reaction Zr(N(CH3)2)3(Cp)* → Zr(N(CH3)2)2(Cp)* + N(CH3)2* on Si-terminated ZrSi2(021) (axes c < a < b) / RPBE//rev-vdW-DF2 (remark: this method puts whole depositions too far uphill) / reaction energy with each species adsorbed separately -0.93 eV
amorphous WO3, reaction W-O + H2O → W-OH + H-O of one molecule with one W-O bond, mean over 3 typical bonds / PBE0-D3(BJ) on r2SCAN+rVV10 geometries (remark: barely checked against measurements; a learned potential made the glass; its cells are open ones, with large voids; probably about 0.2 eV too low, to judge by coupled cluster on molecules; the search is unsure in glasses with a metal; at some sites the attacked bond doesn't fully break; at some sites a higher saddle may lie on the way) / reaction barrier measured from the free molecule and the empty glass 0.54 eV
indium phosphide (InP) (F-43m), substitutional Ni on the In site at the P-core 90° Shockley partial, Burgers vector 1/6⟨112⟩, line along ⟨110⟩, glide plane (111), core structure: glide set, with the double-period reconstruction, one defect per 16.7 Å of line / HSE06 on r2SCAN geometries (remark: not checked against measurements; includes the potential of a charged line, which depends on the cell) / ε(-1/-2) − E_VBM,bulk at the core 1.13 eV
gaseous TaFCl2, name: dichlorofluorotantalum / binary-encounter-Bethe (BEB) theory on G0W0 levels//ωB97X-D3(BJ) (remark: not checked against measurements; a ground state's spin is unsure; spin-contaminated) / kiz (Maxwellian, Te = 2 eV) 6.8e-16 m³/s / kiz (Maxwellian, Te = 3 eV) 4e-15 m³/s / kiz (Maxwellian, Te = 5 eV) 2.1e-14 m³/s / kiz (Maxwellian, Te = 10 eV) 9.6e-14 m³/s
amorphous In-Ga-Zn-O (In:Ga:Zn = 3:1:1), O atom (bonded to 1 In, 1 Ga and 2 Zn; 3.97 Å from the defect) at an O vacancy holding one H (charge -1; as H on metal; the missing O was bonded to 2 In, 1 Ga and 1 Zn; nearest metals Zn at 2.0 Å, Ga at 2.1 Å, In at 2.3 Å, In at 2.5 Å and In at 3.2 Å) / DFT-r2SCAN (remark: not checked against measurements; a learned potential made the glass; it may ionize in a larger cell; metals trap two of the electrons, and in HSE06 such forms are almost never as stable as charge +1; without the cell's charged background, about 0.2 eV higher per unit of positive charge; with the core hole its sign may differ) / initial-state ΔBE(O 1s) vs. the O mean in the defect-free film -0.14 eV / initial-state O 1s core-level binding energy shift relative to the same atom in the defect-free structure -0.19 eV
Ag occupying the Al site at the (211) twin boundary in θ-CuAl2, areal solute density 1.36 atoms/nm² / r2SCAN + Landauer transport (remark: this method missed its lab check on pure metals' clean boundaries; may include another fault beside the boundary; may not be converged) / solute-induced increase in specific grain boundary resistance 0.119 fΩ m² / area-normalized resistance 1.03 fΩ m² / mean electron reflectance 49.6 % / Landauer conductance per unit area 0.4798 ×10¹⁵ S/m²
Si dangling bond (two O neighbors and one Si neighbor) near the interface between SiO2 and Si0.75Ge0.25(110) pseudomorphically strained to Si, 1.4 Å into the amorphous SiO2 from interface 1, total charge 0, reaction: Si-Cl + H2O → Si-OH + HCl / DFT-HSE06 (remark: one path at one site in one model; not checked against measurements) / ΔE = E_final − E_initial 0.00 eV
reaction 11/7 Mo5Si3(s) + Mo(N(CH3)2)4(g) → 6/7 MoSi2(s) + Si3N4(s) + 8 MoC(s) + 12 H2(g) / rev-vdW-DF2 (remark: this method missed its lab check, putting depositions too far uphill) / ΔE_rxn (electronic) -5.93 eV / reaction Gibbs energy at 200 °C with all gaseous species at partial pressures of 1 bar -13.85 eV / reaction Gibbs energy at 300 °C with all gaseous species at partial pressures of 1 bar -14.94 eV / reaction Gibbs energy at 400 °C with all gaseous species at partial pressures of 1 bar -16.07 eV
gallium nitride (GaN), Li(Ga)–O(N) center, charge -1, atom: Li with 3 N at 2.00 to 2.01 Å and 1 O at 2.12 Å, part of the defect / HSE06 ΔSCF on r2SCAN geometries (remark: such values missed their lab check, which had only other elements) / Li 1s core-level binding energy shift relative to substitutional Li on the Ga site in charge state -2 0.96 eV
Si(SiH3)(OH)2-H cluster (silicon model) with its Si-H bond oxidized by H2O2 and HF in aqueous solution, extra explicit H2O: 3, etchant: 1 M and preassociated, oxidation: multistep / B3LYP-D4/C-PCM (remark: this method missed its lab check) / ΔG at 25 °C from the lower to the upper of the two points defining the ωB97M-V barrier 86.5 kJ/mol
bilayer of PtSSe (S-Pt-Se from the bottom) on GaS with its upper layer shifted 7/12 of the cell's long diagonal from AbbA AcB stacking, stacking written bottom first, anion sites capitalized, strained to a common cell, AbbA BaC stacking sits at 1/3 / r2SCAN+rVV10 (remark: not checked against measurements) / E_rel (reference stacking: AbbA BaC) 7.34 meV per unit cell / vdW gap d_vdW (atomic plane to atomic plane) 3.090 angstrom / electrostatic potential jump from the vacuum below to the vacuum above 552.0 mV
amorphous In-Zn mixed oxide with a molar In-to-Zn ratio of 5:1, In atom (bonded to 6 O at 2.04 to 2.39 Å), defect-free quenched configuration #5 / HSE06 on r2SCAN geometries (remark: such values missed their lab check, which had only other elements; a learned potential made the glass) / ¹¹⁵In quadrupolar coupling constant C_Q -342 MHz